Calculated properties

With PBEsol, we obtain for Al$_2$CS in I-42d, #122 a m$_e$* of 0.32 m_e.

Calculations on Mg2CdZn2O5 in R-3m with BEEF-vdW yield a m$_e$* of 0.23 m_e.

Calculations on TaNbSb$_2$O$_{10}$ in Amm2, #38 with HSE06 yield a m$_e$* of 0.96 m_e.

With r2SCAN+D3(BJ), we obtain for TlNbO$_3$ (thallium niobate) in R3m, #160 a m$_e$* of 1.06 m_e.

With PBEsol, we obtain for ScAlSe2O6F2 in Pm a m$_e$* of 1.60 m_e.

Calculations on Lu$_4$N$_2$Te$_2$Se in C2/m, #12 with r²SCAN yield a m$_e$* of 0.51 m_e.

With PBEsol, we obtain for Hf2NbIrO8 in Cmm2 (remark: doubtful) a m$_e$* of 0.64 m_e.

With LDA, we obtain for RbCaIrH$_6$ in F-43m, #216 a m$_e$* of 0.64 m_e.

Calculations on LuTaO4 in I41/a with HSE06 (remark: doubtful) yield a m$_e$* of 1.91 m_e.

With PBEsol, we obtain for Cu$_3$VO$_3$Te in R3m, #160 (remark: doubtful) a m$_e$* of 0.52 m_e.

Calculations on NaMgTlF$_4$ in I4mm, #107 with r²SCAN yield a m$_e$* of 0.56 m_e.

With LDA, we obtain for KBeAs in P-6m2 a m$_e$* of 0.47 m_e.

Calculations on Cs$_2$NaAsBrCl$_5$ in I4mm, #107 with r²SCAN yield a m$_e$* of 0.55 m_e.

With PBEsol, we obtain for Cs$_2$SI$_4$ in I4/mmm, #139 a m$_e$* of 0.52 m_e.

Calculations on Ba$_2$Bi$_2$O$_2$Te$_3$ in C2/m, #12 with LDA (remark: doubtful) yield a m$_e$* of 0.24 m_e.

Calculations on AuCa₂N in R3̄m with LDA (remark: doubtful) yield a m$_e$* of 0.15 m_e.

With MS0, we obtain for Li$_2$TaNbO$_6$ in Imm2, #44 a m$_e$* of 0.58 m_e.

Calculations on MgHgO$_2$ in Pmmn, #59 with TASK (remark: doubtful: the gap is so narrow that the bands may be inverted) yield a m$_e$* of 0.20 m_e.

With mBJ, we obtain for GaAl4As4Sb in I-4m2 a m$_e$* of 0.20 m_e.

With HSE06, we obtain for BaSrBiI in R3m, #160 a m$_e$* of 0.40 m_e.

Calculations on InAlSe$_2$ in P-1, #2 with LDA yield a m$_e$* of 0.19 m_e.

With LDA, we obtain for Al$_2$B$_4$N$_5$As in R3, #146 a m$_e$* of 1.23 m_e.

Calculations on H2AlI5 in P1 with r2SCAN+D3(BJ) yield a m$_e$* of 1.19 m_e.

Calculations on GaAl$_5$N$_6$ in P31m, #157 with r²SCAN yield a m$_e$* of 0.30 m_e.

With vdW-DF3-opt2, we obtain for CsKPb$_2$O$_3$ in C2, #5 a m$_e$* of 0.51 m_e.

With r2SCAN+rVV10, we obtain for MgBe$_3$C$_8$ in Immm, #71 a m$_e$* of 0.35 m_e.

With PBEsol, we obtain for AuGeTaO$_5$ in C2/c, #15 a m$_e$* of 0.63 m_e.

With r²SCAN, we obtain for CaHfSi$_2$O$_7$ in C2, #5 a m$_e$* of 0.63 m_e.

Calculations on Rb$_5$NaSOTe in P4mm, #99 with r²SCAN yield a m$_e$* of 0.43 m_e.

With TASK, we obtain for GaHI in Immm, #71 a m$_e$* of 0.32 m_e.

With mBJ, we obtain for ScGaCO in R-3m, #166 a m$_e$* of 0.72 m_e.

Calculations on BiAgBaS₃ in P2₁/m with PBEsol yield a m$_e$* of 0.37 m_e.